Zr6MnSnPb [P-6] | HSE06 | calculated band gap: 0.00 eV
CoLaSb2(100) slab [P4/nmm], 6.5 Å film | r²SCAN | mean distance to the nearest neighbour: 2.827 Å | distance between the film's outermost nuclei: 4.768 Å | shortest distance between two atoms: 2.511 Å
BaCa3Pd [Pm-3m], neutral Ba vacancy, 40-atom cell | v2-sregTM | density of states within about 0.4 eV of the Fermi level: 0.909 states/eV per atom
Al5GaNi8Pd2 [I4/mmm] | PET-OMat-S (machine-learned potential) | shear modulus (Hill average): 70.07 GPa | Young's modulus (Hill average): 184.3 GPa | highest zone-centre vibration of the computed cell: 419.7 cm⁻¹ | energy of mixing from Ni4PdAl3 and Ni4PdGa3 in the P4/mmm structure: -5.226 meV/atom | Poisson's ratio (Hill average): 0.315 | longitudinal speed of sound in a polycrystal: 5.886 km/s
Ni4Pd2Pt [R3m] | EAM (force field) (remark: without LO-TO splitting) | top optical phonon: 279 cm⁻¹
CuKS [P63/mmc], V_S[0], 24-atom cell, from the pure elements | PBEsol | defect formation energy: 3.65 eV
B20 AlPd, Zn_Pd, 1 in 16 | r²SCAN | lattice constant a: 4.869 Å | mean distance from the doped site to its 13 nearest neighbours: 2.801 Å | change in volume per atom: 0.278 %
wurtzite InN [P63mc], (10-10) surface, 9.2 Å film | r²SCAN | electron affinity: 4.74 eV [experimental value: InN (P63mc): electron affinity 5.7 eV]
GaRhZn2 [P4/mmm], Co_Rh, 1 in 8 | r²SCAN | lattice constant a: 3.739 Å | lattice constant c: 3.895 Å | mean distance from the doped site to its 12 nearest neighbours: 2.624 Å | change in volume per atom: -0.807 %
C15 Mo2Zr, Sc_Zr, 1 in 8 | HSE06 (remark: doubtful: it includes the strain energy of another functional's geometry) | substitution energy: 0.47 eV
Mg2ScZn [P4mm], Zn_Mg[0] (12-fold site), 32-atom cell | PBEsol | density of states within about 0.4 eV of the Fermi level: 0.679 states/eV per atom
NbRu2Ti [P4/mmm], V_Nb[0], 32-atom cell, from the pure elements | r²SCAN | defect formation energy: 1.25 eV
Hf3S9TeZr2 [Cm], 2D slab, 1 layer | r2SCAN+D3(BJ) | electron affinity: 5.07 eV
Pd2Te3(10-10) slab [P-3m1], 7.1 Å film | PBEsol | work function: 4.74 eV
Au3Ba2PdZn4 [P-4m2], Au_Zn[0] (site 3 of 3), 30-atom cell | HSEsol | density of states within about 0.4 eV of the Fermi level: 0.374 states/eV per atom
As2CsKZn2(11-20) slab [P-3m1], 10.5 Å film | HSE12 | electron affinity: 2.23 eV
Ba2SrUO6 [R-3], neutral Ba vacancy, 30-atom cell | PBEsol+U+D3(BJ)-ATM (remark: doubtful: the moment doesn't fit the electron count, so bands are partly filled on this k-mesh) | net spin moment of the cell: 1.885 μB | largest spin moment on one atom: 0.171 μB
AlHPRb [P63mc], Si_P, 1 in 18 | r2SCAN+rVV10 | substitution energy: 2.59 eV
SrNiTeO6 [P312], neutral H interstitial, 27-atom cell | PBEsol+DMFT | largest lasting moment of a d shell in the paramagnet: 0.954 μB | largest instantaneous moment of a d shell: 1.317 μB
Ca2Pt3Si4Ta [C222], Ni_Pt (4-fold site), 1 in 9 | r²SCAN | density of states within about 0.4 eV of the Fermi level: 0.391 states/eV per atom
Cl6K2Pu(110) slab [C2/m], 17.6 Å film | PBEsol | largest spin moment on one atom: 3.954 μB
I6InRbTlY [R3] | r²SCAN (remark: doubtful) | mean electron mass: 1.89 electron masses
Hf2TaTe6 [C2/m] | optB88-vdW | calculated band gap: 0.00 eV
In2PSb [Cm], (010) surface, 10.9 Å film | vdW-DF3-opt1 | calculated band gap: 0.74 eV